transition-state theory on optB88-vdW//r2SCAN+rVV10 gives the reaction HfCp(NMe2)3 → C11H22HfN3* + H* (by C-H scission; HfCp(NMe2)3 = (cyclopentadienyl)tris(dimethylamido)hafnium) at a full inhibitor layer of C6H6 (bound by C6H6 → C6H5* + ½ H2; 2.7 per nm²) on W (110), bare (surface cell area 1.48 nm², p = 10 Pa) (remark: not checked against measurements; a product has no bond to the surface, and might desorb; with estimated vibrations) a common logarithm of the rate coefficient for the reverse process (per second) at 250 °C of 8.0.